HI(ad) on a Mo(110) slab preloaded with 2.3 acac ligands per nm² (1.75 nm² cell, acac: acetylacetonate) was studied in rev-vdW-DF2 (remark: the layer has a lower arrangement that the search missed), where its net adsorbate charge (Bader partitioning of the electron density) equals -0.08 e, its ΔWF on adsorption equals -0.02 eV and its highest unscaled harmonic adsorbate frequency ω$_{max}$ equals 1644 cm-1.
Within rev-vdW-DF2, IrCp(CO)2 adsorbed on Ir(111) precovered with 1.2 (Cp) per nm² (1.61 nm² cell) (remark: an adsorbate's ring lies on the surface, and has nearly left its metal) is found to have a net adsorbate charge (Bader partitioning of the electron density) of -0.42 e, a ΔWF on adsorption of 0.01 eV and a highest unscaled harmonic adsorbate frequency ω$_{max}$ of 3076 cm-1.
NH$_2$NH adsorbed on Ru(0001) already carrying 11.8 F adatoms per square nanometre (1.02 nm² of surface per periodic cell) was studied in rev-vdW-DF2, where its net adsorbate charge (Bader partitioning of the electron density) equals 0.05 e, its ΔWF on adsorption equals -0.77 eV and its highest unscaled harmonic adsorbate frequency ω$_{max}$ equals 3258 cm-1.